DFT results

According to DFT-HSE06, AgSnSeF (P4/nmm) has a theoretical direct band gap of 1.99 eV, a theoretical electronic band gap E_g with SOC included of 1.62 eV and a theoretical direct band gap with SOC of 1.96 eV.

According to r2SCAN+rVV10, the 119Sn Mössbauer spectrum of YIn2SnSe4 (P2/m) has a δ_IS (Sn, rel. to CaSnO3 or SnO2) of 3.61 mm/s, an electric quadrupole splitting at the tin nucleus of -0.16 mm/s, a principal EFG component V_zz at the Sn site of 1.93 ×10²¹ V/m² and an asymmetry parameter η of the Sn EFG tensor of 0.41.

At the DFT-r2SCAN level, Sr3InGaSi2 (Imm2) shows a reflectivity at 450 nm of 45 %, a reflectivity at 550 nm of 44 %, a reflectivity at 633 nm of 38 % and a reflectivity at 650 nm of 38 %.

At the DFT-r2SCAN level, ZrAg3In (Cmcm) shows an electron occupation of the 5p subshell per indium atom of 2.7 and an occupied In 5p band center relative to the Fermi level of -2.98 eV.